Computed values

When the etch step (*Ge)2GeF2 + F2(g) → (*Ge)GeF3 + *GeF (F2 breaking the Ge-Ge back bond; once the site has reacted with 1 HF) on Ge(100)-(2×1), with one H on each dimer atom (1.28 nm² cell) is calculated with HSE06-D3(BJ)//r2SCAN+rVV10 (remark: not checked against measurements), the reaction energy (from the separated reactants to the product) is -5.85 eV and the reaction energy (from the separated reactants to the product, at the best site found) is -6.07 eV.
When the reaction [C2H3O2]* + Ru(tmm)(CO)3 → [C2H3O2]Ru(tmm)(CO)2* + CO (Ru(tmm)(CO)3 = tricarbonyl(trimethylenemethane)ruthenium) at a full inhibitor layer of acetic acid (bound by AcOH + OH* → C2H3O2* + H2O; 3.4 per nm²) on a-SiO₂ slab with 4.1 surface OH per nm² (1.45 nm² cell) is calculated with optB88-vdW//r2SCAN+rVV10 (remark: not checked against measurements; one patch of a glass that a learned potential made; the slab has a lower form), the reaction energy (from the separated reactants to the adsorbed products) is 0.51 eV and the reaction energy (from the separated reactants to the separated products) is 0.74 eV.
We ran rev-vdW-DF2 on the reaction Ru(EtCp)2* + O* → Ru(cyclo[C(CH2CH2)CHCHCHCH])(EtCp)* + OH* on Ru(10-11) (remark: this method puts whole depositions too far uphill) and found that its reaction energy (each species adsorbed separately) is -1.96 eV.
We ran optB88-vdW//rev-vdW-DF2 on SiCl₃F(ads) → SiCl₂F(ads) + Cl(ads) on Si-terminated CoSi₂(111) (remark: not checked against measurements) and found that its reaction energy (each species adsorbed separately) is -0.66 eV.
When the reaction B-O + NH3 → B-NH2 + H-O of one molecule with one B-O bond in BPSG with an atomic ratio B:P:Si = 3:2:14 (modeled as Si₂₈B₆P₄O₇₅) (at one 1.36 Å bond picked for a low product, with the attacked B bonded to 3 O, and the leaving O to 1 B and 1 Si at an angle of 149° to the bond) is calculated with r2SCAN+rVV10 (remark: this method missed its lab check on reaction energies; the glass is a bond-switching model; other bonds change too), the reaction energy (from the free gas and the empty glass, negative if favourable) is -0.76 eV.
When the reaction Mo((CH3)3CN)2* → Mo(CH3C(CH2)(CH3)N)((CH3)3CN)* + H* on Mo(111) is calculated with RPBE//rev-vdW-DF2 (remark: this method puts whole depositions too far uphill), the reaction energy (each species adsorbed separately) is -0.04 eV.
When the reaction [C2H5O]* + HfCl4 → Cl* + [C2H5O]HfCl3 at a full inhibitor layer of ethanol (bound by EtOH + OH* → C2H5O* + H2O; 5.6 per nm²) on Cu2O(100) with 5.6 bridging OH per nm² (a model of copper's native oxide) (1.43 nm² cell) is calculated with r2SCAN+rVV10 (remark: not checked against measurements; other bonds change too; the separated products may be too high), the reaction energy (from the separated reactants to the separated products) is -0.53 eV.
We ran RPBE//rev-vdW-DF2 on the reaction CH3C(C)CH3* → CH3C(C)CH2* + H* on Al/Ni-terminated NiAl(110) (remark: not checked against measurements) and found that its reaction energy (each species adsorbed separately) is 0.68 eV.
When the reaction WF6 → WF5* + F* at a full inhibitor layer of aniline (bound by aniline + OH* → C6H6N* + H2O; 4.5 per nm²) on a-Al₂O₃ slab with 7.2 surface OH per nm² (1.11 nm² cell) is calculated with rev-vdW-DF2//r2SCAN+rVV10 (remark: not checked against measurements; one patch of a glass that a learned potential made; the slab has a lower form), the reaction energy (from the separated reactants to the adsorbed products) is 2.29 eV.
When the reaction RuO4 → RuO3* + O* at a full inhibitor layer of butylamine (bound by BuNH2 → C4H10N* + ½ H2; 6.1 per nm²), less one molecule per cell, on bare Cu(111) surface (1.48 nm² cell) is calculated with r2SCAN+rVV10 (remark: not checked against measurements), the reaction energy (from the separated reactants to the adsorbed products) is -3.08 eV.
When NbBr₂(ads) → NbBr(ads) + Br(ads) on Si-terminated NbSi₂(101̄2) is calculated with RPBE//rev-vdW-DF2 (remark: this method puts whole depositions too far uphill; the surface itself rearranges), the reaction energy (each species adsorbed separately) is -0.54 eV.
When the reaction Ti(N(CH3)2)2(NH)Cl* → Ti(N(CH3)2)2Cl* + NH* on N/Ti-terminated TiN(100) is calculated with RPBE//rev-vdW-DF2 (remark: this method puts whole depositions too far uphill), the reaction energy (each species adsorbed separately) is 1.74 eV.
We ran rev-vdW-DF2 on the CNH_ad → NH_ad + Cad step on the Al-terminated γ-TiAl(110) slab (remark: not checked against measurements) and found that its reaction energy (each species adsorbed separately) is -0.99 eV.
We ran RPBE//r2SCAN+rVV10 on the etch step *NbF2 + *F → NbF3(g) (the Nb is an adatom, and takes F from the terrace) on F-covered Nb(110) (7.3 F atoms per nm² on the terrace) (1.23 nm² cell) (remark: not checked against measurements; a structure isn't fully relaxed) and found that its reaction energy (to the adsorbed product in its lowest form found) is 0.29 eV.
We ran rev-vdW-DF2 on the reaction Al(CH3)(Cp)* → Al(CH3)* + (Cp)* on Al/Rh-terminated RhAl(110) (remark: this method puts whole depositions too far uphill) and found that its reaction energy (each species adsorbed separately) is 0.01 eV.
We ran RPBE//rev-vdW-DF2 on the reaction AlH2(EtCp)* → AlH(EtCp)* + H* on Al-terminated RuAl(100) (remark: this method puts whole depositions too far uphill) and found that its reaction energy (each species adsorbed separately) is 0.65 eV.